{"formula": "single Ta atom adsorbed on the pristine β-Si3N4(0001) surface", "xc": "HSE06//r2SCAN+rVV10", "remark": "the same calculation in r2SCAN+rVV10 missed its lab check on barriers; the surface is metastable, as it has a lower form", "ΔE_hop, easy direction [eV]": 3.305}
{"formula": "a shorted capacitor of polar (Pca21) Hf0.5Zr0.5O2 (001) between Ta-ended TaN(111) electrodes", "case": "8 cation planes thick, ordered alloy, rock-salt TaN strained to fit the film, abrupt single-domain model, polarization counted from cubic fluorite, with 1 O added for each outermost cation at its top interface, polarized away from the top interface", "xc": "TASK on r2SCAN+rVV10 geometries", "remark": "not checked against measurements; an electrode reconstructed in the reference capacitor", "shift in the top-electrode electron injection barrier, referenced to the stoichiometric interface [eV]": -0.13}
{"formula": "reaction [Au(C2H8NO)(OH)(H2O)2]³⁺ + C2H7NO ⇌ [Au(C2H7NO)2(H2O)]³⁺ + 2 H2O in aqueous solution", "case": "ligand, in any protonation state: ethanolamine", "xc": "ωB97M-V/C-PCM//B3LYP-D4 with no outer waters", "remark": "the same calculation in ωB97M-V/SMD missed its lab check; a structure keeps a stray imaginary mode", "decadic logarithm of the complexation constant at 25 °C": 23.6}
{"formula": "Mn at the symmetric Σ9 (221)[1-10] tilt GB in Rh (fcc)", "case": "substitutional solute on the Rh site, 2.31 atoms nm⁻²", "xc": "PBEsol + Landauer transport", "remark": "the same calculation in r2SCAN missed its lab check on pure metals' clean boundaries; what a magnetic solute adds depends strongly on the functional; may not be converged", "increase in resistance-area product over the clean boundary [fΩ m²]": 0.065, "resistance–area product (RA) [fΩ m²]": 0.473, "average probability of electron reflection [%]": 51.5, "Landauer G/A [×10¹⁵ S/m²]": 1.089}
{"formula": "reaction AlH3(N(CH3)3)* → AlH3* + N(CH3)3* on Al-terminated γ-TiAl(110) precovered with 17.5 Al per nm²", "case": "1.37 nm² surface supercell", "xc": "r2SCAN+rVV10//rev-vdW-DF2", "remark": "the same calculation in rev-vdW-DF2 missed its lab check on clean surfaces' barriers; the slab's lower magnetic state isn't used", "activation energy (Ea) relative to the adsorbed reactant state [eV]": 1.07, "apparent activation energy relative to the gas-phase reactant [eV]": -0.50, "difference in gas-referenced transition-state energy between the covered and clean surfaces (covered − clean) [eV]": 0.52}
{"formula": "Ge", "sg": "Fd-3m", "case": "He_i at the 90° Shockley partial, Burgers vector 1/6⟨112⟩, line along ⟨110⟩, glide plane (111), core structure: glide set, with the single-period reconstruction, one defect per 16.1 Å of line", "xc": "HSE06 on r2SCAN geometries", "remark": "the same calculation in r2SCAN missed its lab check in Si; the clean core has a lower form, which was corrected for; an electronic state is unsure", "defect–dislocation binding energy at EF = EV + 0.04 eV, positive for attraction [eV]": 0.32, "defect–dislocation binding energy at EF = EV + 0.61 eV, positive for attraction [eV]": 0.32}
{"formula": "single N-for-O substitution in an amorphous oxide with cation composition In:Ga:Zn = 4:1:1", "xc": "DFT (r2SCAN)", "remark": "a learned potential made the glass; not checked against measurements, and a related check on crystals missed; the sites that gave a value needn't be typical", "RMS deviation of the O vacancy filling reaction energy from its site average (source ½N2, q = +2 unfilled and -1 filled, electron chemical potential at the CBM) [eV]": 0.69}
{"formula": "hydroxylated ZrO2 (monoclinic) (-111), 4.5 bridging OH/nm^2", "case": "reaction O-H* + SiH2(NEt2)2 → O-SiH2(NEt2)* + HNEt2 (first ligand exchange), surface cell area 1.33 nm²", "xc": "RPBE//r2SCAN+rVV10", "remark": "r2SCAN+rVV10 missed its lab check on barriers; a higher saddle may lie on the way; the path ends above the lowest product, and the step's own rise may be far lower", "overall activation energy, largest rise from any state to a later one, with desorption included [eV]": 1.05}
{"formula": "CHOH on EtCp-precovered Ir(111) (1.9 EtCp/nm²)", "case": "1.61 nm² surface supercell", "xc": "r2SCAN+rVV10//rev-vdW-DF2", "remark": "the same calculation in rev-vdW-DF2 missed its lab check on clean surfaces", "E_form (ref. CH4(g), H2O(g), H2(g)) [eV]": 1.20}
{"formula": "rutile GeO2", "case": "Pt(i)", "xc": "r2SCAN with HSE06 band edges", "remark": "a further charge may be stable; a lower state may be missing", "highest stable charge state [e]": 4, "lower limit of the stable charge states [e]": 0.00}
{"formula": "cubic diamond (C)", "case": "Os(C), charge +1, spin 1/2, about D2d symmetry, nucleus: C with 4 C at 1.51 to 1.56 Å, 2.59 Å from the atom with the most spin, mean of 8 alike", "xc": "hybrid DFT (HSE06)", "smallest-magnitude principal component of the carbon-13 HFC tensor [MHz]": 6.92, "¹³C hyperfine principal value A2 (intermediate in magnitude) [MHz]": 7.15, "A(¹³C) principal value (largest in magnitude) [MHz]": 11.7, "core-polarization correction to the ¹³C Fermi-contact hyperfine coupling [MHz]": -0.76}
{"formula": "β-Ga2O3", "case": "V(O)–Li(Ga) center, charge +2, spin 1, on the Ga site with 4 O at a mean 1.84 Å and the O site with 3 Ga at a mean 1.91 Å, about Cs symmetry", "xc": "PBEsol on HSE06 geometries", "total gallium spin population [electrons]": -0.03, "total lithium spin population [electrons]": 0.00, "total oxygen spin population [electrons]": 2.04}
{"formula": "amorphous indium gallium zinc oxide with an atomic ratio of In:Ga:Zn = 1:2:1", "case": "O atom (bonded to 1 In and 2 Ga; 2.55 Å from the defect) at an O vacancy with one H 3.3 Å away (charge -1; as H on metal; the missing O was bonded to 2 Ga and 1 Zn; the metals nearest to the vacant site are In at 1.5 Å, Ga at 1.8 Å, Zn at 2.1 Å, In at 3.2 Å and Ga at 3.3 Å)", "xc": "DFT (r2SCAN)", "remark": "not checked against measurements; a learned potential made the glass; metals trap two of the electrons, and in HSE06 such forms are almost never as stable as charge +1; without the cell's charged background, about 0.2 eV higher per unit of positive charge; with the core hole its sign may differ", "initial-state ΔBE(O 1s) vs. the O mean in the defect-free film [eV]": -0.51, "initial-state ΔBE(O 1s) vs. the same atom without the defect [eV]": -0.03}
{"formula": "theta-Al2O3", "sg": "C2/m", "case": "V(Al)–N(O) center, charge -1, spin 1/2, on the Al site with 4 O at a mean 1.77 Å and the O site with 3 Al at a mean 1.79 Å, about C1 symmetry, nucleus: Al with 5 O at 1.82 to 1.97 Å and 1 N at 2.02 Å, part of the defect, 2.02 Å from the atom with the most spin", "xc": "hybrid DFT (HSE06)", "remark": "this charge is never the stable one; the isotropic part lacks core polarization", "a_iso(²⁷Al) [MHz]": -12.1, "b(²⁷Al) = (A∥ − A_iso)/2 [MHz]": 1.35}
{"formula": "AlInP2", "sg": "P-4m2", "case": "Co(i)", "xc": "r2SCAN with HSE06 band edges", "remark": "a lower state may be missing; less sure for a partly filled d or f shell", "(2+/+) thermodynamic transition level above the valence band edge [eV]": 0.34, "(2+/+) thermodynamic transition level below the conduction band edge [eV]": 1.93, "(+/0) thermodynamic transition level above the valence band edge [eV]": 1.53, "(+/0) thermodynamic transition level below the conduction band edge [eV]": 0.73, "(0/-) thermodynamic transition level above the valence band edge [eV]": 1.88, "(0/-) thermodynamic transition level below the conduction band edge [eV]": 0.39}
{"formula": "Al/Ta-codoped ZrO2 in the antipolar Pbca phase, 6.25 cation% Al and 6.25 cation% Ta", "case": "in-plane cell vectors of the polar phase's (001) plane scaled by 0% biaxial strain, own orientation of lowest energy, one special quasi-random Zr28Al2Ta2O64 cell", "xc": "DFT (LDA)", "remark": "not checked against measurements", "film energy relative to the polar orthorhombic phase (Pca2_1) film [meV per formula unit]": 8.0}
{"formula": "one excess Zr atom in hydrogenated a-SiN at 20 at.% H", "case": "charge 0 e, most stable site in each amorphous cell, cell-averaged", "xc": "DFT (r2SCAN)", "remark": "this method missed its lab check; the glass is a bond-switching model; the guest binds to a flaw of the glass in some cells", "minimum interatomic distance to Zr [Å]": 1.83}
{"formula": "ZnGaInO4", "sg": "P2/m", "case": "F(i)–Li(Zn) center, Ga and Zn ordered in rows, charge -1, spin 1/2, about C1 symmetry, nucleus: Ga with 4 O at 1.82 to 1.87 Å, 1.82 Å from the atom with the most spin", "xc": "PBEsol on HSE06 geometries", "remark": "the isotropic part lacks core polarization", "⁶⁹Ga isotropic hyperfine coupling [MHz]": -68.9, "Ga-69 dipolar hyperfine constant A_dip (A∥ = A_iso + 2A_dip) [MHz]": 1.57}
{"formula": "AlF3", "case": "primary Al recoil, 176-atom α-AlF3 supercell at 0 K, 6-fold F-coordinated recoil atom, v ∥ [-0.73 1 -0.27 0.68], 43° to the nearest bond, b = 0.8 Å for the F atom 3.6 Å ahead", "xc": "r2SCAN molecular dynamics", "remark": "not checked against measurements", "displacement threshold energy Ed for creating a stable defect of any kind [eV]": 28.4, "displacement threshold energy Ed for creating a Frenkel pair of any atom [eV]": 28.4}
{"formula": "rutile SnO2", "sg": "P42/mnm", "case": "Zn(Sn), charge 0, spin 1, about C2v symmetry, nucleus: Sn with 6 O at 2.05 to 2.08 Å, 4.8 Å from the atom with the most spin, mean of 4 alike", "xc": "r2SCAN on HSE06 geometries", "remark": "a lower, rearranged state exists; the isotropic part lacks core polarization", "¹¹⁹Sn isotropic hyperfine parameter [MHz]": 11.1, "axial component b of the tin-119 hyperfine tensor (A∥ = A_iso + 2b) [MHz]": -0.34}
{"formula": "NH3* → NH2* + H* on Mo(110) precovered with 3.6 PF3/nm²", "case": "1.12 nm² surface supercell", "xc": "harmonic transition-state theory on rev-vdW-DF2", "remark": "this method missed its lab check on clean surfaces' barriers", "lg(k_fwd/s⁻¹) at 200 °C": 5.2, "lg(k_fwd/s⁻¹) at 300 °C": 6.5, "lg(k_fwd/s⁻¹) at 400 °C": 7.4, "base-10 logarithm of the per-site reverse rate constant in s⁻¹ at 300 °C and unit coverages": 0.3}
{"formula": "Ag", "sg": "Fm-3m", "case": "N in an interstitial site at the coherent twin boundary with (111) twin plane, most favorable bulk site taken as the zero of energy", "xc": "r2SCAN (VASP)", "remark": "not checked against measurements", "relative energy of the site adjacent to 3 silver atoms at a distance of 0.0 Å from the middle of the fault [eV]": 0.519, "relative energy of the site adjacent to 6 silver atoms at a distance of 1.1 Å from the middle of the fault [eV]": -0.103, "relative energy of the site adjacent to 4 silver atoms at a distance of 1.7 Å from the middle of the fault [eV]": 0.568, "relative energy of the site adjacent to 6 silver atoms at a distance of 3.6 Å from the middle of the fault [eV]": 0.000, "relative energy of the site adjacent to 4 silver atoms at a distance of 5.4 Å from the middle of the fault [eV]": 0.605}
{"formula": "Ni2Si", "sg": "Pnma", "case": "S(i) migration, parallel to [010], where diffusion is fastest", "xc": "PBEsol + harmonic transition-state theory on rescaled r2SCAN geometries and vibrations", "remark": "not checked against measurements; the small cell strains the interstitial, raising its energy; the small cell strains the saddle, raising its energy; an unconverged hop may be higher; most of the impurity would be trapped at vacancies, so a measured diffusivity would be lower", "log10 of the diffusion coefficient in m²/s at 100 °C": -9.2, "log10 of the diffusion coefficient in m²/s at 400 °C": -8.3, "log10 of the diffusion coefficient in m²/s at 800 °C": -7.9, "activation energy for diffusion from the Arrhenius slope at 400 °C [eV]": 0.16, "common logarithm of the diffusion frequency factor D₀ in m²/s at 400 °C": -7.1}
{"formula": "amorphous In-Ga oxide (In:Ga = 1:5)", "case": "O atom (bonded to 3 Ga; 3.28 Å from the defect) at interstitial H (charge +1; as a hydroxyl; nearest metals Ga at 2.5 Å, Ga at 2.6 Å, In at 2.7 Å, Ga at 3.2 Å and Ga at 3.4 Å)", "xc": "DFT (r2SCAN)", "remark": "not checked against measurements; a learned potential made the glass; includes a lasting rearrangement of the glass; without the cell's charged background, about 0.2 eV higher per unit of positive charge; with the core hole its sign may differ", "initial-state ΔBE(O 1s) vs. the O mean in the defect-free film [eV]": -0.22, "initial-state ΔBE(O 1s) vs. the same atom without the defect [eV]": -0.16}
{"formula": "Si(001)/SiO2 interface, model 2", "case": "Si dangling bond (backed by three Si, a centre of the Pb family) with added F near the interface, in the silicon, 1.3 Å away from interface 2", "xc": "DFT (r2SCAN)", "remark": "one site in one model; shallow levels aren't counted; a lower structure may be missing", "Fermi-level-independent charge state within the band gap of Si [e]": 0.00}
{"formula": "reactant complex of the gas-phase ligand exchange Sc(Me-amd)Cp2 + AlH3 → ScHCp2 + AlH2(Me-amd)", "case": "singlet; Me-amd: N,N'-dimethylacetamidinate", "xc": "ωB97M-V//ωB97X-D3(BJ)", "remark": "not checked against measurements", "relative enthalpy ΔH at 298 K (isolated reactants taken as zero) [kJ mol⁻¹]": -107.3}
{"formula": "rhombohedral TiBaO3", "sg": "R3m", "case": "Au(Ba)", "xc": "hybrid DFT (HSE06)", "remark": "spin-orbit coupling matters here, and is left out; less sure for a partly filled d or f shell; a charge may not be stable; the carriers may be the host's own; the host's gap is unsure", "(3+/+) thermodynamic transition level above the valence band edge [eV]": 0.07, "(3+/+) thermodynamic transition level below the conduction band edge [eV]": 4.08}
{"formula": "4H-SiC", "sg": "P63mc", "case": "interstitial C complexed with a vanadium-on-Si substitution, 4H polytype, charge 0, Cs symmetry, local vibrational mode: the 3rd highest of 3, mostly of atoms other than the defect's C, in a phonon gap", "xc": "DFT (r2SCAN)", "remark": "its lab check passed, but had no case like this", "harmonic vibrational frequency [cm-1]": 665, "harmonic frequency with ¹³C substituted for ¹²C at the defect C atom [cm-1]": 663, "harmonic frequency with one ¹²C atom 1.35 Å from the defect's C replaced by ¹³C [cm-1]": 653}
{"formula": "rhombohedral perovskite AlLaO3", "case": "N(O), total magnetization (μB): 0 for q = +3, 1 for q = +2, metastable minimum for q = +2", "xc": "hybrid DFT (HSE06)", "remark": "it has rearranged away from the named sites; one charge is never the lowest (negative U); from an extrapolated curve; such barriers missed their lab check, and real ones can be far lower", "electron capture barrier Eb (classical, CCD, initial charge state q = +3) [eV]": 0.01, "Eb (Marcus), electron capture, q = +3 [eV]": 0.01, "Marcus activation energy for hole capture by the defect in charge state +2 [eV]": 1.83}
{"formula": "amorphous indium gallium zinc oxide with an atomic ratio of In:Ga:Zn = 1:3:2", "case": "In atom (with a share of the trapped electrons; neighbours O at 2.15, 2.16 and 2.35 Å; nearest metal Ga at 2.74 Å; 1.79 Å from the defect) at an O vacancy (charge 0; the missing O was bonded to 1 In and 2 Ga; nearest metals Ga at 1.8 Å, In at 1.8 Å, Ga at 2.8 Å, Ga at 3.3 Å and Zn at 3.3 Å)", "xc": "HSE06 on r2SCAN geometries", "remark": "such values missed their lab check, which had only other elements; a learned potential made the glass", "¹¹⁵In nuclear quadrupole coupling constant (C_Q) [MHz]": 323, "quadrupolar asymmetry parameter ηQ": 0.73}
{"formula": "Pca2₁ Hf0.5Zr0.5O2", "case": "Hf16Zr16O64 SQS (one configuration), (011) film strained biaxially by +3%, collective polarization reversal, o-t-o path", "xc": "DFT-PBEsol", "remark": "not checked against measurements; the tetragonal structure is distorted", "ferroelectric switching barrier [meV per formula unit]": 51.7, "½ΔP on switching, c-axis component [μC/cm2]": 44.8}
{"formula": "thermal ALD of Mo2N on Mo/N-terminated β-Mo2N(001) from MoH2Cp2, then NH3", "case": "doses: 10 Pa for 2 s then 100 Pa for 10 s, with 5 s purges", "xc": "a mean-field microkinetic model on RPBE//rev-vdW-DF2 (worse than guessing on published processes)", "remark": "this model missed its lab check; the model lacks some of a nitride's states, so a lack of growth may be false; the precursor already loosens a ligand as it lands; the model has no sink for the precursor's carbon, so any that stays limits growth; saturation is unsure, as dense layers rebuild the surface; no growth of Mo2N, with solid C favoured; that may be false, as this functional puts deposition too far uphill", "net Mo loading per cycle at T = 100 °C [atoms/nm²]": 0.00, "net N loading per cycle at T = 100 °C [atoms/nm²]": 0.00, "net Mo loading per cycle at T = 200 °C [atoms/nm²]": 0.00, "net N loading per cycle at T = 200 °C [atoms/nm²]": 0.00, "net Mo loading per cycle at T = 300 °C [atoms/nm²]": 0.00, "net N loading per cycle at T = 300 °C [atoms/nm²]": 0.017}